DFT results

When the point defect V_Co⁰ (11-fold site) in hexagonal Co₆MnP₄ in P6̄m2 (33-atom supercell) is calculated with PBEsol, the density of states within about 0.4 eV of the Fermi level is 0.579 states/eV per atom, the spin polarisation near the Fermi level is -28.89 %, the net spin moment of the cell is 12.62 μB and the largest spin moment on one atom is 3.524 μB.
We ran PBEsol on Cd substituting for Sr in Sr2CuO3 in Immm (1 in 10) and found that its density of states within about 0.4 eV of the Fermi level is 0.128 states/eV per atom.
We ran MVS on the point defect Ru_Co (site 3 of 4) in rhombohedral Co₄Ir₃ in R3m (with 25% ruthenium) and found that its density of states within about 0.4 eV of the Fermi level is 1.061 states/eV per atom, its spin polarisation near the Fermi level is -30.19 %, its net spin moment of the cell is 6.324 μB and its largest spin moment on one atom is 1.987 μB.
When D022 VPd3 in I4/mmm is calculated with HSE06 (remark: doubtful: the cell isn't fully relaxed), the density of states within about 0.4 eV of the Fermi level is 0.424 states/eV per atom, the spin polarisation near the Fermi level is 4.69 % and the largest spin moment on one atom is 2.279 μB.
When CaCuO2 in P4/mmm is calculated with rev-vdW-DF2, the density of states within about 0.4 eV of the Fermi level is 0.173 states/eV per atom.
We ran HSE06 on the point defect Al_Sn (4-fold site) in orthorhombic SnS in Amm2 (with 4.17% aluminum) and found that its density of states within about 0.4 eV of the Fermi level is 0.101 states/eV per atom.
When tetragonal GaPdLaN in P4/nmm is calculated with HSE06, the density of states within about 0.4 eV of the Fermi level is 0.278 states/eV per atom.
We ran r2SCAN on Ge substituting for As in BaCu6As2 in P4/mmm (1 in 8) and found that its density of states within about 0.4 eV of the Fermi level is 0.295 states/eV per atom.
We ran N12 on Pt6AgSn in P4/mmm and found that its density of states within about 0.4 eV of the Fermi level is 0.866 states/eV per atom.
When a neutral Ir vacancy (4-fold site) in SrIr2GaSn in P4/nmm (30-atom cell) is calculated with LDA, the density of states within about 0.4 eV of the Fermi level is 0.502 states/eV per atom.
We ran BLYP on the point defect F_O (site 14 of 15) in triclinic Ti₈O₁₅ in P1̄ (sublattice concentration 1/30) and found that its density of states within about 0.4 eV of the Fermi level is 0.543 states/eV per atom, its spin polarisation near the Fermi level is 18.32 %, its net spin moment of the cell is 2.973 μB and its largest spin moment on one atom is 0.405 μB.
When the point defect Zn_Al in cubic Al₁₂W in Im3̄ (sublattice concentration 1/24) is calculated with TM, the density of states within about 0.4 eV of the Fermi level is 0.387 states/eV per atom.
We ran HSE06 on the point defect V_Al⁰ in rhombohedral Al₂Pt₇CaBa₂ in R3̄m (48-atom supercell) and found that its density of states within about 0.4 eV of the Fermi level is 0.303 states/eV per atom.
When the point defect V_Pd⁰ in tetragonal Pd₂ZrMg in P4/mmm (32-atom supercell) is calculated with r2SCAN+D3(BJ)-ATM+SOC, the density of states within about 0.4 eV of the Fermi level is 0.690 states/eV per atom.
We ran HSE06 on I substituting for Te in La2PTe in R-3m (1 in 7) and found that its density of states within about 0.4 eV of the Fermi level is 0.348 states/eV per atom.
When orthorhombic GaAg₆Au₅ in Immm is calculated with HSE06, the density of states within about 0.4 eV of the Fermi level is 0.227 states/eV per atom.
We ran HSE06 on a neutral Co vacancy (11-fold site) in Ti3Co2Pd2As4 in Pm (33-atom cell) and found that its density of states within about 0.4 eV of the Fermi level is 0.332 states/eV per atom.
When the point defect Zn_Ag in tetragonal AgAuZr₂ in I4/mmm (sublattice concentration 1/8) is calculated with PBEsol, the density of states within about 0.4 eV of the Fermi level is 0.920 states/eV per atom.
We ran HSEsol on Bi substituting for Mg in AlB2-type MgB2 in P6/mmm (6.25% Bi) and found that its density of states within about 0.4 eV of the Fermi level is 0.168 states/eV per atom.
When the point defect Zn_Ir (8-fold site) in tetragonal Al₄NiPtIr₂ in P4mm (sublattice concentration 1/8) is calculated with LDA, the density of states within about 0.4 eV of the Fermi level is 0.305 states/eV per atom.
We ran mTASK on hexagonal Y₅Ge₃O in P6₃/mcm and found that its density of states within about 0.4 eV of the Fermi level is 0.328 states/eV per atom.
When the point defect Au_Zn⁰ in tetragonal ZnAuZr₂ in P4/mmm (32-atom supercell) is calculated with HSE06, the density of states within about 0.4 eV of the Fermi level is 0.782 states/eV per atom.
We ran r2SCAN+SOC on the point defect V_As⁰ (site 4 of 5) in monoclinic Al₃Ga₃NAs₅ in Pm (24-atom supercell) and found that its density of states within about 0.4 eV of the Fermi level is 0.102 states/eV per atom.
When Ag substituting for Ir (12-fold site) in Y2HfIr3 in P4/mmm (1 in 27) is calculated with HSEsol (remark: doubtful), the density of states within about 0.4 eV of the Fermi level is 0.286 states/eV per atom.
We ran rev-vdW-DF2 on the point defect V_Pd⁰ in orthorhombic Al₄CuPdCa₂ in Amm2 (32-atom supercell) and found that its density of states within about 0.4 eV of the Fermi level is 0.403 states/eV per atom.
When tetragonal Al₃AgLa₁₂ in P4/mmm is calculated with r2SCAN, the density of states within about 0.4 eV of the Fermi level is 1.184 states/eV per atom.
When tetragonal Sn₂AgLa₅ in I4/mmm is calculated with PBEsol, the density of states within about 0.4 eV of the Fermi level is 1.067 states/eV per atom.
When Sn substituting for Mg in Mg3RhPd2Ga3 in P-62m (1 in 9) is calculated with TM, the density of states within about 0.4 eV of the Fermi level is 0.389 states/eV per atom.
When a neutral Hf-on-Pd antisite (next to 1 Ag, 5 Hf and 4 Pd) in Hf2Pd3Ag in P4mm (24-atom cell) is calculated with r2SCAN+SOC, the density of states within about 0.4 eV of the Fermi level is 0.482 states/eV per atom.
We ran optB86b-vdW on the point defect Ta_Sn in trigonal SnIr in P3̄m1 (sublattice concentration 1/18) and found that its density of states within about 0.4 eV of the Fermi level is 0.417 states/eV per atom.
We ran HISS on the point defect V_Co⁰ (next to 10 Co and 2 Ir) in cubic Co₇Ir in Fm3̄m (32-atom supercell) (remark: doubtful: the cells may be in different spin or electronic states, so their differences needn't come from the stated change) and found that its density of states within about 0.4 eV of the Fermi level is 0.176 states/eV per atom, its spin polarisation near the Fermi level is -11.16 %, its net spin moment of the cell is 57.77 μB and its largest spin moment on one atom is 2.296 μB.
When the point defect V_In⁰ (site 1 of 4) in monoclinic Al₂In₄N₅As in Cm (36-atom supercell) is calculated with r2SCAN+D3(BJ), the density of states within about 0.4 eV of the Fermi level is 0.207 states/eV per atom.